Simulation summary

We ran ωB97M-V//r2SCAN+rVV10 on the etch reaction NiCl2(s) + 2 C2H6(g) → Ni(C2H5)2(g) + 2 HCl(g) of crystalline NiCl2 in R-3m (remark: only r2SCAN+rVV10 has a lab check's verdict) and found that its overall reaction energy per atom removed is 6.01 eV. When a Ge dopant on a N site in wurtzite AlN in P63mc (charge -1, atom: Al with 3 N at 1.89 to 1.90 Å and 1 Ge at 2.20 Å, 2.2 Å from the defect) is calculated with r2SCAN, the net Bader charge on Al in the ground state is 2.33 e and the defect-induced change in the Bader charge on aluminum is -0.08 e. When the reaction BuSH → SBu* + H* (by S-H scission, opening one of the surface's Si-Si bonds; BuSH = butanethiol) on Si(110):H with one Si–H bond per top-layer atom (1.25 nm² cell, gas at 10 Pa) is calculated with transition-state theory on optB88-vdW//r2SCAN+rVV10 (remark: r2SCAN+rVV10 missed its lab check on sticking probabilities; the product can fall back, so it assumes a further step that takes 1 s), the log10(r_net / s⁻¹) per site at 150 °C, competing reactions neglected is -14.7, the log10(r_net / s⁻¹) per site at 250 °C, competing reactions neglected is -12.1, the log10(r_net / s⁻¹) per site at 350 °C, competing reactions neglected is -10.5 and the log10(r_net / s⁻¹) per site at 450 °C, competing reactions neglected is -10.6. When the reaction CH3C* + O* → CH2C* + OH* on the Rh(211) surface is calculated with optB88-vdW//rev-vdW-DF2 (remark: the same calculation in rev-vdW-DF2 missed its lab check), the barrier height from the separately adsorbed reactants is 0.85 eV. We ran rev-vdW-DF2//r2SCAN+rVV10 on the reaction [C5H7O2]* + Mo(NtBu)2(NMe2)2 → NMe2* + [C5H7O2]Mo(NtBu)2(NMe2)* (Mo(NtBu)2(NMe2)2 = bis(tert-butylimido)bis(dimethylamido)molybdenum) at a full inhibitor layer of acetylacetone (enol) (bound by Hacac → C5H7O2* + ½ H2; 3.4 per nm²), less one molecule per cell, on bare TiN(100) (1.78 nm² cell) (remark: not checked against measurements; an unconfirmed saddle) and found that its transition-state energy relative to the separated reactants is 2.50 eV and its surface reaction barrier starting from the adsorbed state is 3.05 eV. We ran rev-vdW-DF2 on an ordered monolayer of the amine C8H19N (R-NH2 → RNH2*, R = octyl) on pristine α-Al2O3(0001) (5.11 molecules per nm², 1 per cell) (remark: this kind of calculation missed its lab check) and found that its monolayer height, measured from the uncoated surface's highest atom to the molecules' highest atom with H omitted is 10.7 Å. When a Pd dopant on a Ga site in zinc-blende GaAs in F-43m (charge -1, no free-carrier scattering, 1e20 defects/cm³) is calculated with HSE06 (partly with r2SCAN force constants) + T-matrix and Boltzmann transport (remark: the same calculation in r2SCAN missed its lab check on dopants that give free carriers; the defect's scattering is probably a little low; rough, as its electronic state depends on the k-points; rough, as an atom is too loosely held to be harmonic; the force constants are rough), the average defect scattering rate of 0.5 THz phonons from the force-constant difference alone is 0.26 ns⁻¹, the average defect scattering rate of 1 THz phonons from the force-constant difference alone is 11 ns⁻¹, the average defect scattering rate of 1.5 THz phonons from the force-constant difference alone is 38 ns⁻¹, the average defect scattering rate of 2 THz phonons from the force-constant difference alone is 79 ns⁻¹, the average defect scattering rate of 3 THz phonons from the force-constant difference alone is 57 ns⁻¹ and the average defect scattering rate of 4 THz phonons from the force-constant difference alone is 11 ns⁻¹. We ran rev-vdW-DF2 on r2SCAN+rVV10 geometries on the reaction Hf-O + H2O → Hf-OH + H-O of one molecule with one Hf-O bond in HfO2 with an amorphous structure (at one 2.48 Å bond picked as typical, with the attacked Hf bonded to 7 O, and the leaving O to 3 Hf at angles of 96° and 138° to the bond) (remark: the same calculation in r2SCAN+rVV10 missed its lab check on reaction energies; a learned potential made the glass; other bonds change too; the search is unsure in glasses with a metal; includes a lasting rearrangement of the glass; the search may have missed a lower form) and found that its ΔE_rxn (vs. free molecule + empty glass, negative = favourable) is 0.10 eV. We ran optB88-vdW//rev-vdW-DF2 on TaBr* → Ta* + Br* on Si-terminated TaSi2(10-12) (remark: the same calculation in rev-vdW-DF2 missed its lab check) and found that its ETS − EIS, with the adsorbed reactant as initial state is 1.43 eV. When the reaction H* + H* → H2(g) (recombinative desorption) at the two atoms of one dimer (Si-H and Si-H) on hydrogen-terminated Si(001)-2×1 surface with one antimony atom just beneath the reaction site (2.36 nm² cell) is calculated with HSE06-D3(BJ)//r2SCAN+rVV10 (remark: r2SCAN+rVV10 missed its lab check on barriers; its electronic state is in doubt), the activation energy is 2.21 eV and the reverse activation energy from the adsorbed products is 1.15 eV. We ran CCSD(T)//ωB97X-D3(BJ) on the gas-phase ion-pair dissociation e⁻ + Al(CF3)Cl2 → Al(CF3)Cl⁺ (rearranged) + Cl⁻ + e⁻ (remark: not checked against measurements) and found that its thermodynamic threshold energy at 0 K is 7.81 eV. When a Bi dopant on an In site in zinc-blende InP in F-43m is calculated with HSE06, the Bi–P nearest-neighbour bond length for charge +2 is 2.61 Å, the off-centre displacement of the Bi atom at charge +2 is 0.03 Å, the Bi–P nearest-neighbour bond length for charge +1 is 2.66 Å, the off-centre displacement of the Bi atom at charge +1 is 0.03 Å, the Bi–P nearest-neighbour bond length for charge 0 is 2.68 Å and the off-centre displacement of the Bi atom at charge 0 is 0.18 Å. We ran LC-ωPBE-D3(BJ)/SMD//B3LYP-D4 on the aqueous cleavage of the Si-O bond of Si(OH)-O at a corner of the cube Si8O12, whose other corners bear H (a cluster model of SiO2) by water (3 further explicit waters, in pure water, associative path) (remark: this method missed its lab check; the change with temperature is unreliable) and found that its log10 of the pseudo-first-order Eyring rate constant per bond in s⁻¹ at 80 °C in pure water is -2.9 and its log10 of the pseudo-first-order Eyring rate constant per bond in s⁻¹ at 160 °C in pure water is -1.7. When AlTi4N3 MAX phase (r2SCAN structure) is calculated with LAK + Boltzmann transport with a constant mean free path (remark: the same calculation in r2SCAN missed its lab check; a component's sign depends on the scattering that is assumed), the ordinary RH at 295 K (H ∥ a, low-field limit, negative if electron-like) is 3.17 ×10⁻¹⁰ m³/C, the ordinary Hall resistivity per unit field ρH/B at 295 K for weak B along c (negative for electron-like conduction) is -17.2 ×10⁻¹⁰ m³/C and the low-field ordinary Hall constant at 295 K, averaged over field directions (positive if hole-like) is -3.60 ×10⁻¹⁰ m³/C. When the gas-phase dissociative electron attachment e⁻ + GeH2(PH3) → GeH(PH3) + H⁻ is calculated with PBE0-D3(BJ)//ωB97X-D3(BJ) (remark: not checked against measurements), the thermodynamic threshold energy at 0 K is 2.22 eV. When the gas-phase reaction Sb(iBu)Cl2 → SbCl2 + iBu is calculated with ωB97M-V//PBE0-D3(BJ) in PySCF, the BDE at 298 K is 238.3 kJ/mol. When an O atom (bonded to 3 In; 3.98 Å from the defect) at interstitial H (charge +1; as a hydroxyl; nearest metals In at 2.7 Å, In at 2.7 Å, In at 2.8 Å, In at 3.1 Å and In at 3.3 Å) in glassy In2O3 is calculated with r2SCAN (remark: not checked against measurements; a learned potential made the glass; includes a lasting rearrangement of the glass; without the cell's charged background, about 0.2 eV higher per unit of positive charge; with the core hole its sign may differ), the initial-state O 1s core-level shift (CLS) from the mean O binding energy in the defect-free film is -0.21 eV and the defect-induced initial-state shift in the O 1s binding energy of the same atom is -0.13 eV. We ran PBEsol on randomly placed interstitial O atoms in CuAl2 in I4/mcm (11.9 per 100 lattice sites) (remark: a cell changed shape, which a film might not allow) and found that its DOS at EF is 0.29 states/(eV atom). When the gas-phase reaction SnH3(vinyl) → SnH3 + vinyl is calculated with ωB97M(2)//PBE0-D3(BJ) (remark: not checked against measurements), the BDE at 298 K is 321.8 kJ/mol. We ran r2SCAN on an O atom (bonded to 1 In and 3 Zn; 3.70 Å from the defect) at interstitial H (charge -1; as a hydroxyl; nearest metals Zn at 2.4 Å, Ga at 2.5 Å, In at 2.7 Å, In at 2.7 Å and In at 2.7 Å) in amorphous InGaZnO_x (In/Ga/Zn molar ratio 2/1/3) (remark: not checked against measurements; a learned potential made the glass; metals trap two of the electrons, and in HSE06 such forms are almost never as stable as charge +1; includes a lasting rearrangement of the glass; without the cell's charged background, about 0.2 eV higher per unit of positive charge; with the core hole its sign may differ) and found that its initial-state O 1s core-level shift (CLS) from the mean O binding energy in the defect-free film is 0.43 eV and its defect-induced initial-state shift in the O 1s binding energy of the same atom is -0.06 eV. We ran binary-encounter-Bethe (BEB) theory on Hartree-Fock orbitals with an ωB97M-V threshold on gaseous MoCl4Br (name: bromotetrachloromolybdenum) (remark: not checked against measurements; its ionization threshold is unsure; Hartree-Fock's electronic state may differ from DFT's) and found that its rate coefficient for ionization by electron impact (Maxwell–Boltzmann distribution, k_BT_e = 2 eV) is 3.2e-16 m³/s, its rate coefficient for ionization by electron impact (Maxwell–Boltzmann distribution, k_BT_e = 3 eV) is 3.1e-15 m³/s, its rate coefficient for ionization by electron impact (Maxwell–Boltzmann distribution, k_BT_e = 5 eV) is 2.3e-14 m³/s and its rate coefficient for ionization by electron impact (Maxwell–Boltzmann distribution, k_BT_e = 10 eV) is 1.3e-13 m³/s. We ran CCSD(T)//PBE0-D3(BJ) on the gas-phase reaction Al(CH3CH(CH2)CH3)2Cl → Al(CH3CH(CH2)CH3)(CH3)Cl + CH3CHCH2 (remark: the same calculation in ωB97M-V missed its lab check on main-group barriers) and found that its ΔH‡ at 298 K for one step is 153.2 kJ/mol. We ran harmonic transition-state theory on RPBE//rev-vdW-DF2 on the reaction cyclo[CH(SiCl2)CHCHCHCH]* → (Cp)* + SiCl2* on Co/Si-terminated CoSi2(110) (remark: the saddle has no imaginary mode on a rigid slab) and found that its log10(k1/s⁻¹), forward step, T = 200 °C is 2.8, its log10(k1/s⁻¹), forward step, T = 300 °C is 4.5, its log10(k1/s⁻¹), forward step, T = 400 °C is 5.6 and its 300 °C reverse rate constant per site at unit coverages, log10(k/s⁻¹) is 5.7. We ran ωB97M-V without VV10//ωB97X-D3(BJ) on gaseous Sn(NCO)4 (name: tetrakis(isocyanato)tin) and found that its μ_tot is 0.47 D. We ran transition-state theory on r2SCAN-D4//PBE0-D3(BJ) on the gas-phase reaction Co(MeCp)(C2H4)2 + NH3 → Co(NH2)(C2H4)2 + MeCpH (remark: not checked against measurements; the products need a change of spin; the barrier from the reactants' complex may be much higher) and found that its log10 of the reaction frequency per molecule (s⁻¹) in 100 Pa of co-reactant at 200 °C is -18.9, its log10 of the reaction frequency per molecule (s⁻¹) in 100 Pa of co-reactant at 300 °C is -14.9 and its log10 of the reaction frequency per molecule (s⁻¹) in 100 Pa of co-reactant at 400 °C is -12.1. We ran PW6B95-D3(BJ)//ωB97X-D3(BJ) on the gas-phase reaction MoO2Br2 + SiH3NHSiH3 → MoO2(N(SiH3)2)Br + HBr (second reactant: a molecular model of an imide bridge; surface modeled: silicon nitride) (remark: not checked against measurements) and found that its singlet TS enthalpy relative to isolated reactants (T = 298 K) is 66.6 kJ/mol. When Be on In's site at the coherent twin boundary on (111) in InAs in F-43m (a rotation twin, charge -1) is calculated with r2SCAN, the Bader charge on Be at the site closest to the fault plane is 1.57 e, the d_min(Be–X) at the site nearest the fault plane, X = any neighboring atom is 2.339 Å, the Q_Bader(Be), far from the fault is 1.57 e and the nearest-neighbor distance of Be far from the fault is 2.337 Å. When the reaction CH3CH* + O* → CH3C* + OH* on the W(110) surface is calculated with rev-vdW-DF2 (remark: this method missed its lab check), the barrier height from the separately adsorbed reactants is 1.18 eV. When a parallel bilayer of GaSe-type AlS on H-MoTe2 in AbA BccB stacking (sites lettered from the bottom, anions in capitals, strained to a common lattice) is calculated with rev-vdW-DF2 in Quantum ESPRESSO on VASP's geometries (remark: not checked against measurements), the out-of-plane potential difference (top minus bottom, in vacuum) is 47.8 mV. When Lu-substituted polar orthorhombic ZrO2 with Lu on 12.5% of cation sites and 3.12% of the O sites vacant to compensate it (stress-free, one quasi-random Zr28Lu4O62 cell) is calculated with HSE06 (remark: not checked against measurements; the polar phase is strongly distorted; uncertain, as one strain is very soft), the isotropic aggregate bulk modulus, (KV + KR)/2 is 201 GPa and the shear modulus G (VRH) is 86 GPa. When the reaction MoF5(gas) + 5/4 N2H4(gas) ⟶ Mo(solid) + 5/4 N2(gas) + 5 HF(gas) is calculated with RPBE//rev-vdW-DF2 (remark: this method missed its lab check, putting depositions too far uphill), the electronic energy of reaction is 0.17 eV, the Gibbs free energy of reaction at 200 °C and 1 bar partial pressure of each gas is -2.55 eV, the Gibbs free energy of reaction at 300 °C and 1 bar partial pressure of each gas is -3.06 eV and the Gibbs free energy of reaction at 400 °C and 1 bar partial pressure of each gas is -3.57 eV. We ran PBEsol on cluster of 4 Au atoms on Ru(0001) (lowest form found, unreacted with the surface) (remark: the same calculation in r2SCAN+rVV10 missed its lab check; a larger cell may hold a lower, longer shape) and found that its Eb = [n E_adatom/slab − E_cluster/slab − (n − 1) E_slab]/n is 0.14 eV, its ΔE for detaching one adatom to infinite separation on the surface is 0.17 eV, its formation energy per atom with respect to bulk metal is -0.08 eV, its per-atom atomisation energy of the adsorbed cluster into gas-phase atoms, leaving the clean slab is 3.81 eV and its E_2 + E_2 − EN (adsorbed clusters, N the total number of atoms) is 0.29 eV.